PBEsol ΔSCF on r²SCAN+rVV10 geometries gives a surface Cu atom (bonded to 9 Cu, and to I of the adsorbate; level with the adsorbate-free surface's top heavy atom; one of 5 alike) beside intact adsorbed HfI4 on pristine copper (111) substrate (θ = 1.14 nm⁻²) (remark: its lab check passed, but had no case like this) a core-level Cu 2p3/2 binding energy (from the Fermi level, calibrated to one measured line) of 932.67 eV and a core-level Cu 2p3/2 binding-energy shift (relative to the substrate's own line) of -0.14 eV.